DFT results

When CF4 phase II (at 3 GPa) is calculated with PBEsol+D3(BJ), the theoretical band gap is 10.47 eV.

We ran SG4 on rhombohedral Li1 Na1 O6 Ta2 (R3) (R3 ordering, 23% unlike pairs) and found that its average volume per atom is 12.3 A^3/atom.

When tetragonal Co1 Gd1 Pb5 (P4/mmm) (+2% isotropic strain within the (001) plane) is calculated with DFT-HSE06, the average volume per atom is 27.8 A^3/atom.

When monoclinic C1 N1 Ti4 Zr4 (C2/m) is calculated with DFT-PBEsol, the mean distance between the titanium site and the 3 closest atoms is 2.085 angstrom.

When rhombohedral C4 Cl3 Co1 O4 Si1 (R3) (-0.75% axial strain in the [11-20] direction) is calculated with HSE06+D3, the theoretical lowest direct bandgap is 5.435 eV, the strain-induced change in total energy is 0.038 meV atom⁻¹ and the axial stress under uniaxial loading (tensile positive) is -0.024 GPa.

When Fe4CoMn3B4 (Amm2) is calculated with DFT-PBEsol, the average volume per atom is 8.5 A^3/atom.

When trigonal As2 Sn2 Te5 (P-3m1) (P-3m1 ordering, 29% unlike pairs) is calculated with rev-vdW-DF2, the average volume per atom is 29.8 A^3/atom.

We ran DFT-PBEsol on CaOF (C2/m) and found that its average volume per atom is 12.9 A^3/atom.